Simulation summary

compound; symmetry; system; functional; result
tetragonal AgPd₂Fe; P4/mmm; -; PBEsol; average volume per atom 14.4 Å3/atom
tetragonal EuFCl; P4/nmm; -; SevenNet-0 (machine-learned potential); enthalpy of formation -3.16 eV per atom
monoclinic CrTiNa₂Se₄; P2/m; -; r2SCAN; "a 6.590 Å; cell parameter along the b axis 3.777 Å; cell parameter along the c axis 7.121 Å; calculated density 4.541 g/cm3; mean NN distance 2.683 Å; lattice angle β of the conventional cell 107.7 deg"
Ir4Rh; I4/m; -; r2SCAN; electronic density of states near the Fermi level (within about 0.4 eV) 0.998 states/eV per atom
ZrTiMn2Co2; P-4m2; 2 + 2 superlattice; PBEsol; "electronic density of states near the Fermi level (within about 0.4 eV) 1.297 states/eV per atom; spin polarization near the Fermi level -6.44 %; GH 68.11 GPa; Young's modulus (Voigt–Reuss–Hill average) 182.9 GPa; maximum site-projected spin moment 0.906 μ_B; Hill-averaged Poisson ratio 0.343"
hexagonal CdZnFr₂As₂; P6̄m2; 1/1 superlattice; PBEsol; theoretical E_gap 0.00 eV
BiHfTe; -; ultrathin sheet, parallel bilayer, Te-on-Hf stacking; N12-SX; theoretical E_gap 0.00 eV
ZrTa2N; P4/nmm; -; LAK; enthalpy of formation -0.90 eV per atom